Computed values

Formula, Space group, Method, Result
Al₃InO₄Cl₄, Fmm2, r2SCAN+D3(BJ), density 3.482 g/cm³; mean distance to the nearest neighbour 2.042 Å; lattice constant a 6.538 Å; lattice constant b 7.380 Å; lattice constant c 15.88 Å; mean distance from In to its 6 nearest neighbours 2.257 Å
Ti₃Ir₂Ga₃, P6̄2m, DFT (PBEsol), density 9.893 g/cm³; mean distance to the nearest neighbour 2.643 Å; lattice constant a 6.974 Å; lattice constant c 2.937 Å; mean distance from the Ga site to its 10 nearest neighbours 2.837 Å